Computed values

compound & case & theory & average distance between the defect C atom and 3 neighboring O atoms [Å] \\
\hline
alpha-quartz SiO2 & Na_i-C_Si associate, charge +1, C1 symmetry & PBEsol at r²SCAN's lattice & 1.384 \\